First-principles data

GFN1-xTB (tight binding) gives alpha-Si3N4 (-2.25% biaxial strain in the (0001) plane) a strain energy of 12.81 meV per atom and an average of the two in-plane principal stresses (tension taken as positive) of -8.045 GPa.